Simulation summary

When orthorhombic HfO2 (Pbcn, nonpolar) with cation substitution levels of 3.12% Al and 3.12% Sc and a compensating O-site vacancy fraction of 1.56% (zero pressure, one Hf30AlScO63 SQS) is calculated with r2SCAN+rVV10, the Bader charge of Al (average) is 2.58 e, the Bader charge of Hf (average) is 2.73 e, the Bader charge of Sc (average) is 2.14 e and the Bader charge of O (average) is -1.38 e.
When polar o-ZrO2 co-doped on the cation sublattice with Al (9.38%) and V (9.38%) (zero pressure, one Zr26Al3V3O64 SQS) is calculated with r2SCAN+rVV10 (remark: the polar phase is strongly distorted), the Bader charge of Al (average) is 2.59 e, the Bader charge of Zr (average) is 2.68 e, the Bader charge of V (average) is 2.36 e and the Bader charge of O (average) is -1.32 e.
When wurtzite Al0.67Sc0.33N with Y on 12.5% of the cation sites (stress-free, one quasi-random Al26Sc16Y6N48 cell) is calculated with r2SCAN+rVV10, the Bader charge of Al (average) is 2.49 e, the Bader charge of Sc (average) is 1.88 e, the Bader charge of Y (average) is 1.97 e and the Bader charge of N (average) is -2.22 e.
We ran r2SCAN+rVV10 on wurtzite AlN with Si on 6.25% of the cation sites and compensating vacancies on 2.08% of the cation sites ((0001) film at -3% biaxial strain, one quasi-random Al44Si3N48 cell) and found that its Bader charge of Al (average) is 2.50 e, its Bader charge of Si (average) is 3.18 e and its Bader charge of N (average) is -2.49 e.
We ran r2SCAN+rVV10 on rock salt Al0.75Sc0.25N with Y on 2.08% of the cation sites (stress-free, one quasi-random Al35Sc12YN48 cell) and found that its Bader charge of Al (average) is 2.53 e, its Bader charge of Sc (average) is 1.89 e, its Bader charge of Y (average) is 1.95 e and its Bader charge of N (average) is -2.36 e.
When orthorhombic antipolar HfO2 (space group No. 61, Pbca) containing aluminum on 6.25% of its cation sites and charge-balancing oxygen vacancies on 1.56% of its O sites (lattice-matched to the polar phase's (111) plane under -1% biaxial strain, own minimum-energy orientation, cation disorder from a single Hf30Al2O63 SQS) is calculated with r2SCAN+rVV10, the Bader charge of Al (average) is 2.60 e, the Bader charge of Hf (average) is 2.72 e and the Bader charge of O (average) is -1.38 e.
When zb-AlN:Ca,Si with Ca on 4.17% and Si on 4.17% of cation sites (zero pressure, one Al44Ca2Si2N48 SQS) is calculated with r2SCAN+rVV10, the Bader charge of Al (average) is 2.49 e, the Bader charge of Si (average) is 3.14 e, the Bader charge of Ca (average) is 1.40 e and the Bader charge of N (average) is -2.47 e.
We ran r2SCAN+rVV10 on wurtzite-phase AlN in which phosphorus occupies 4.17% of the anion positions (variable-cell relaxation to zero stress, Al48P2N46 supercell) and found that its Bader charge of Al (average) is 2.49 e, its Bader charge of N (average) is -2.50 e and its Bader charge of P (average) is -2.38 e.
When sphalerite-type AlN with Er occupying 16.7% of the cation sublattice (zero pressure, one Al40Er8N48 SQS) is calculated with r2SCAN+rVV10, the Bader charge of Al (average) is 2.48 e, the Bader charge of Er (average) is 1.87 e and the Bader charge of N (average) is -2.38 e.
We ran r2SCAN+rVV10 on sphalerite-type AlN with B occupying 20.8% of the cation sublattice (zero pressure, one Al38B10N48 SQS) and found that its Bader charge of Al (average) is 2.49 e, its Bader charge of B (average) is 2.18 e and its Bader charge of N (average) is -2.43 e.
We ran r2SCAN+rVV10 on layered hexagonal phase of AlN with a lutetium cation fraction of 16.7%, constrained to stay flat (film constrained in plane to the (0001) net of the wurtzite phase, equibiaxial strain -1%, alloy modeled by one Al40Lu8N48 SQS) and found that its Bader charge of Al (average) is 2.52 e, its Bader charge of Lu (average) is 1.90 e and its Bader charge of N (average) is -2.41 e.
When zb-AlN:Mg,Ti with Mg on 12.5% and Ti on 12.5% of cation sites (zero pressure, one Al36Mg6Ti6N48 SQS) is calculated with r2SCAN+rVV10, the Bader charge of Al (average) is 2.49 e, the Bader charge of Ti (average) is 2.02 e, the Bader charge of Mg (average) is 1.69 e and the Bader charge of N (average) is -2.33 e.